Computed values

Calculations on an In atom (bonded to 6 O at 2.02 to 2.38 Å) in amorphous InGaZnO4 (defect-free, quenched sample 6) with r²SCAN (remark: such values missed their lab check, which had only other elements; a learned potential made the glass) yield a ¹¹⁵In nuclear quadrupole coupling constant (C_Q) of -310 MHz and an electric field gradient asymmetry parameter of 0.68.